Computed values

Sc2TaRu5Si2 (P4/mbm) by r²SCAN => absorption of a small sphere in water (400 to 700 nm) 7.6 μm²/μm³, absorption of a small sphere in water (700 to 1350 nm) 3.2 μm²/μm³
Y8AsP3Se4 (R-3m) by r²SCAN => absorption of a small sphere in water (400 to 700 nm) 9.1 μm²/μm³, absorption of a small sphere in water (700 to 1350 nm) 25 μm²/μm³